## Ir(111) surface with a 1/4 ML (2×2) oxygen overlayer in fcc hollow sites, surface Ir atom (bonded to 9 Ir, and to F of the adsorbate; 1.2 Å below the adsorbate-free surface's top heavy atom; one of 2 alike) beside reacted F2 (split into 2 × F (on Ir)), at a coverage of 0.98/nm²
r2SCAN ΔSCF on r2SCAN+rVV10 geometries results
remark: its lab check passed, but had no case like this; other products may be lower
core-level Ir 4f7/2 binding energy (from the Fermi level, calibrated to one measured line): 60.82 eV
core-level Ir 4f7/2 binding-energy shift (relative to the substrate's own line): 0.01 eV
initial-state part of the Ir 4f7/2 shift (relative to the substrate's own line): 0.01 eV
final-state (screening) part of the Ir 4f7/2 shift (relative to the substrate's own line): 0.00 eV